1. the reaction Si(CH3)2* → SiCH3* + CH3* on Al/Cu-terminated θ-CuAl2(101): rev-vdW-DF2 TS C···Si distance (bond cleavage) 2.44 Å, magnitude of the TS imaginary frequency with the slab atoms held fixed 220 cm-1, transition-state net Bader charge of the adsorbate -1.00 e, zero-point energy contribution to the forward activation barrier -0.03 eV